Computed values

SrZnO2 (space group P4/mmm) was studied in DFT (PBEsol), where its elastic stiffness coefficient c<sub>33</sub> equals 162.2 GPa, its elastic stiffness coefficient c<sub>44</sub> equals 40.47 GPa, its isotropic Poisson ratio (VRH) equals 0.273, its longitudinal sound speed in the polycrystalline material equals 5.771 km/s, its transverse sound velocity v<sub>t</sub> of the polycrystalline aggregate equals 3.223 km/s and its Debye temperature from elastic constants equals 447.0 K.

ordered Rb<sub>2</sub>Se<sub>0.5</sub>Te<sub>0.5</sub> (space group R-3m) was studied in DFT (PBEsol), where its elastic stiffness coefficient c<sub>33</sub> equals 21.92 GPa, its elastic stiffness coefficient c<sub>44</sub> equals 6.79 GPa, its isotropic Poisson ratio (VRH) equals 0.309, its longitudinal sound speed in the polycrystalline material equals 2.590 km/s, its transverse sound velocity v<sub>t</sub> of the polycrystalline aggregate equals 1.362 km/s and its Debye temperature from elastic constants equals 126.6 K.

Within HISS, CsRb<sub>2</sub>TlCl<sub>6</sub> (space group R3) is found to have an elastic stiffness coefficient c<sub>33</sub> of 15.17 GPa, an elastic stiffness coefficient c<sub>44</sub> of 6.56 GPa, an isotropic Poisson ratio (VRH) of 0.347, a longitudinal sound speed in the polycrystalline material of 2.570 km/s, a transverse sound velocity v<sub>t</sub> of the polycrystalline aggregate of 1.243 km/s and a Debye temperature from elastic constants of 124.6 K.

Within DFT (PBEsol), MgNa2SnS4 (space group I-4) (remark: doubtful: it relaxed to a cell whose proportions differ from the given one's by over 8%) is found to have an elastic stiffness coefficient c<sub>33</sub> of 20.22 GPa, an elastic stiffness coefficient c<sub>44</sub> of 14.81 GPa, a Γ-point frequency of the computational cell's topmost phonon branch of 362.6 cm-1, an isotropic Poisson ratio (VRH) of 0.363, a longitudinal sound speed in the polycrystalline material of 3.662 km/s and a transverse sound velocity v<sub>t</sub> of the polycrystalline aggregate of 1.697 km/s.

InBN<sub>2</sub> (space group I-42d) was studied in DFT (PBEsol), where its elastic stiffness coefficient c<sub>33</sub> equals 249.7 GPa, its elastic stiffness coefficient c<sub>44</sub> equals 173.6 GPa, its isotropic Poisson ratio (VRH) equals 0.270, its longitudinal sound speed in the polycrystalline material equals 7.676 km/s, its transverse sound velocity v<sub>t</sub> of the polycrystalline aggregate equals 4.308 km/s and its Debye temperature from elastic constants equals 673.3 K.

Ga<sub>3</sub>NPSb (space group P3m1) was studied in HSEsol, where its elastic stiffness coefficient c<sub>33</sub> equals 184.6 GPa, its elastic stiffness coefficient c<sub>44</sub> equals 38.33 GPa, its isotropic Poisson ratio (VRH) equals 0.380, its longitudinal sound speed in the polycrystalline material equals 4.648 km/s, its transverse sound velocity v<sub>t</sub> of the polycrystalline aggregate equals 2.047 km/s and its Debye temperature from elastic constants equals 256.7 K.

YNiRh (space group P-6m2) was studied in DFT (PBEsol), where its elastic stiffness coefficient c<sub>33</sub> equals 135.5 GPa, its elastic stiffness coefficient c<sub>44</sub> equals 43.91 GPa, its isotropic Poisson ratio (VRH) equals 0.338, its longitudinal sound speed in the polycrystalline material equals 4.878 km/s, its transverse sound velocity v<sub>t</sub> of the polycrystalline aggregate equals 2.416 km/s and its Debye temperature from elastic constants equals 309.7 K.

Within rVV10, MoTaSnSe6 (space group P3m1) is found to have an elastic stiffness coefficient c<sub>33</sub> of 47.40 GPa, an elastic stiffness coefficient c<sub>44</sub> of 12.60 GPa and an isotropic Poisson ratio (VRH) of 0.261.

Y<sub>3</sub>PdHg<sub>2</sub> (space group P-3m1) was studied in DFT (PBEsol), where its elastic stiffness coefficient c<sub>33</sub> equals 136.7 GPa, its elastic stiffness coefficient c<sub>44</sub> equals 27.83 GPa, its isotropic Poisson ratio (VRH) equals 0.332, its longitudinal sound speed in the polycrystalline material equals 3.668 km/s, its transverse sound velocity v<sub>t</sub> of the polycrystalline aggregate equals 1.841 km/s and its Debye temperature from elastic constants equals 215.3 K.

Sn<sub>2</sub>SSe<sub>2</sub>Te (space group P3m1) was studied in rVV10, where its elastic stiffness coefficient c<sub>33</sub> equals 35.53 GPa, its elastic stiffness coefficient c<sub>44</sub> equals 10.36 GPa and its isotropic Poisson ratio (VRH) equals 0.328.

Within DFT (PBEsol), Ru<sub>3</sub>HgSiGe (space group I4/mmm) is found to have an elastic stiffness coefficient c<sub>33</sub> of 297.0 GPa, an elastic stiffness coefficient c<sub>44</sub> of 67.89 GPa, an isotropic Poisson ratio (VRH) of 0.335, a longitudinal sound speed in the polycrystalline material of 5.193 km/s, a transverse sound velocity v<sub>t</sub> of the polycrystalline aggregate of 2.590 km/s and a Debye temperature from elastic constants of 358.1 K.

Within DFT (PBEsol), Li<sub>2</sub>CdSnTe<sub>4</sub> (space group I-4) is found to have an elastic stiffness coefficient c<sub>33</sub> of 36.43 GPa, an elastic stiffness coefficient c<sub>44</sub> of 13.57 GPa, a Γ-point frequency of the computational cell's topmost phonon branch of 329.2 cm-1, an isotropic Poisson ratio (VRH) of 0.335, a longitudinal sound speed in the polycrystalline material of 2.800 km/s and a transverse sound velocity v<sub>t</sub> of the polycrystalline aggregate of 1.394 km/s.